Formula  Space group  System  Theory  Remark  Result
pyrite-type gold diantimonide  -  Zn atom occupying an Au lattice site (ZnAu), 25% Zn-doped  PBE  -  D(E) averaged from about 0.4 eV below to about 0.4 eV above E_F 0.402 states/eV per atom
trigonal iron(II) iodide  P-3m1, #164  sheet, 2-layer-thick film  rVV10  -  average nearest-neighbor distance 2.851 Å; thickness between the outermost atoms 10.01 Å; average spacing between adjacent layers 6.736 Å
Pt2SSe2Te  P3m1  neutral S-on-Se antisite (site 2 of 2), 24-atom cell, from the pure elements  optB88-vdW  doubtful: it includes the strain energy of another functional's geometry  formation energy E_f -0.34 eV
WMoSe4  C2/m  sheet, 1 layer  optB88-vdW  -  E_vac − E_CBM 3.82 eV
tetragonal CNNbTi  I-4m2, #119  neutral N vacancy defect (VN) (next to 2 Nb and 4 Ti), 32-atom supercell  SCAN  -  D(E) averaged from about 0.4 eV below to about 0.4 eV above E_F 0.338 states/eV per atom
HfSiC2  -  (11-20) film, about 10 Å thick (on the ordered crystal's own axes)  vdW-DF-cx  -  computed direct band gap 0.957 eV
cubic potassium fluoride  Fm-3m, #225  (001) face, slab thickness = 10.6 Å  PET-MAD-S 1.6+D3(BJ) (machine-learned potential)  -  surface energy 0.34 J/m2
SrCa2Cu3O6  P2/m  F substituting for O (site 1 of 2), 1 in 12  PBE  -  D(E) averaged from about 0.4 eV below to about 0.4 eV above E_F 0.187 states/eV per atom